Simulation summary

bare m-HfO$_{2}$($\bar{1}$11) surface, surface Hf atom (bonded to 5 O, and to F of the adsorbate; 1.2 Å below the adsorbate-free surface's top heavy atom) beside reacted WF6 (split into F5W (on Hf and O) and F (on Hf)), θ = 0.76 nm⁻² by HSE06 ΔSCF on r2SCAN+rVV10 geometries (remark: its lab check passed, but had no case like this; its calibration, in a metal, may not carry over; other products may be lower; less sure for a transition metal in a compound) → core-level Hf 4f7/2 binding energy (from the vacuum level of the adsorbate-free surface, calibrated to one measured line) 22.00 eV